First-principles data

AlBSb2, two-dimensional crystal by PBE+D3(BJ) → ionisation energy 4.76 eV
SnSSe, two-dimensional crystal, +2.25% in-plane uniaxial strain perpendicular to the shortest lattice vector, other dimensions fixed by rev-vdW-DF2 → ionisation energy 6.35 eV
InSe, sheet, -0.8% uniaxial strain in its plane, at right angles to a shortest lattice vector by r2SCAN → ionisation energy 6.24 eV
Sb2Te3, sheet by LAK → ionisation energy 4.90 eV